Computed values

crystal; space group; case; method; result
Sn2Si6C7Ge; P3m1, trigonal; (0001) biaxial strain, ε = +0.8%; DFT (LDA); "DOS near EF (about ±0.4 eV) 0.102 states/eV per atom; avg. in-plane stress (+ = tension) 2.994 GPa"
Ca3LaGe8; P-4m2, tetragonal; (100) biaxial strain, ε = +0.5%; PW91; DOS near EF (about ±0.4 eV) 0.316 states/eV per atom